Q: What does HSE06 hybrid DFT give for Co₆BSn₂ (Fm3̄m) (remark: doubtful: the run may have ended in a false, metastable or unconverged electronic or spin state)?
A: The electronic DOS in a window of about ±0.2 eV centered on the Fermi energy is 0.444 states/eV per atom, the spin polarization near the Fermi level is -40.62 % and the largest on-site spin moment is 1.352 μ_B.

Q: What does r2SCAN meta-GGA give for a (010) slab of ordered InP₀.₄As₀.₄Sb₀.₂ (Cm) (slab thickness = 6.5 Å)?
A: The calculated smallest valence-to-conduction band gap at the same k-point is 1.016 eV.

Q: What does r2SCAN meta-GGA give for PdKCsH₄ (I4̄m2)?
A: The lattice parameter along the a axis is 6.136 angstrom and the c-axis length is 8.239 angstrom.

Q: What does TM give for the point defect Mg_Ga× in GaCo₃Mg₂ (R3̄m) (relative to the pure elements, supercell of 24 atoms) (remark: doubtful: it includes the strain energy of another functional's geometry)?
A: The E_f is 1.55 eV.

Q: What does sX-LDA give for InAlMgTe₄ (Ama2)?
A: The calculated band gap is 1.31 eV.

Task: estimate the GAM result for the point defect Mg_Ti (next to 4 Al and 8 Co) in Al₃Co₆NbTi₂ (Pmm2) (sublattice concentration 1/8) (remark: doubtful: it includes the strain energy of another functional's geometry).
Answer: energy of substitution 0.87 eV

Task: estimate the HSE06 hybrid DFT result for a (001) slab of CuPSe (Pnma) (slab thickness = 5.4 Å).
Answer: calculated band gap 0.00 eV

Task: estimate the HSE06 hybrid DFT result for a (110) slab of Al₅Ni₄Ru (P4/mmm) (slab thickness = 8.2 Å).
Answer: electronic DOS in a window of about ±0.2 eV centered on the Fermi energy 0.425 states/eV per atom

Task: estimate the optPBE-vdW result for the point defect Cl_S (site 2 of 8) in ordered AgCd₀.₅Zn₁.₅GaS₄ (P1) (sublattice concentration 1/16).
Answer: net magnetic moment of the simulation cell (spin only) 0.924 μ_B and largest on-site spin moment 0.265 μ_B

Q: What does SevenNet-0 (machine-learned potential) give for RuSrBa₂O₅ (Immm)?
A: The largest normal-mode wavenumber at the simulation cell's Brillouin-zone center is 531.9 cm-1.

Task: estimate the MGGAC result for a (0001) slab of Ru₃Cr (P6₃/mmc) (slab thickness = 4.2 Å).
Answer: electronic DOS in a window of about ±0.2 eV centered on the Fermi energy 1.147 states/eV per atom

Q: What does MS1 give for the point defect V_S× (site 3 of 7) in ordered Cd₀.₈₇₅Hg₀.₁₂₅S₀.₈₇₅Se₀.₁₂₅ (R3m) (48-atom supercell)?
A: The calculated widest gap in the density of states around EF is 0.773 eV and the calculated highest occupied to lowest unoccupied eigenvalue gap is 0.773 eV.

Q: What does HSE06 hybrid DFT give for a (101) slab of Sn₂V (I4/mcm) (slab thickness = 8.3 Å)?
A: The work function Φ is 4.25 eV.

Q: What does rMS-RPBEl give for the point defect V_Ir× in SnIr₂Ti₂ (P4/mbm) (relative to the pure elements, supercell of 30 atoms) (remark: doubtful: it includes the strain energy of another functional's geometry)?
A: The E_f is 2.36 eV.

Q: What does r2SCAN meta-GGA give for the point defect Ge_In (site 2 of 2) in InBP₂ (R3m) (sublattice concentration 1/8)?
A: The electronic DOS in a window of about ±0.4 eV centered on the Fermi energy is 0.136 states/eV per atom.

Q: What does TPSS give for PtW₃ (Pm3̄n) (remark: doubtful: it includes the strain energy of another functional's geometry)?
A: The formation energy per atom is 0.03 eV per atom.

Task: estimate the HSE06 hybrid DFT result for a (101̄0)-cut slab of AgAu₅ (~9 Å slab cut parallel to {11-20} of the hexagonal parent structure, with Ni occupying the outermost Au sites) (remark: doubtful).
Answer: magnetic moment per atom 0.32 Bohr magnetons per atom

Task: estimate the PET-OMat-S (machine-learned potential) result for a (110) slab of RuSc₄Mg₃ (P4/mmm) (slab thickness = 4.5 Å).
Answer: E_surf 1.06 J/m^2

Task: estimate the r2SCAN meta-GGA result for the (010) surface of Ba2AuCu (Amm2) (4.5 Å film) (remark: doubtful).
Answer: electronic DOS in a window of about ±0.2 eV centered on the Fermi energy 0.644 states/eV per atom

Task: estimate the HSE03 result for a (001) slab of SnTa (P2₁3) (slab thickness = 13.5 Å).
Answer: work function Φ 4.17 eV

Task: estimate the DFT (PBEsol) result for AlV₄MgC₂ (P6̄m2).
Answer: electronic DOS in a window of about ±0.2 eV centered on the Fermi energy 0.583 states/eV per atom, Voigt–Reuss–Hill shear modulus 107.9 GPa, modulus of elasticity (Hill average) 260.1 GPa, C11 312.4 GPa, C12 61.37 GPa and C13 78.33 GPa

Task: estimate the vdW-DF-cx result for the point defect As_Se in ordered CaSe₀.₂₅Te₀.₇₅ (Cmmm) (sublattice concentration 1/4) (remark: doubtful: it includes the strain energy of another functional's geometry).
Answer: energy of substitution 2.76 eV

Q: What does r2SCAN+D3(BJ)-ATM give for a neutral vanadium-on-Zn antisite defect in V₃Zn₂O₈ (C2/m) (26-atom supercell)?
A: The net magnetic moment of the simulation cell (spin only) is 9 μ_B and the largest on-site spin moment is 1.178 μ_B.

Q: What does DFT (PBEsol) give for the point defect S_Br (site 2 of 3) in a sheet of AlAuClBr₃ (sublattice concentration 1/18) (remark: doubtful)?
A: The CBM depth below vacuum is 6.03 eV.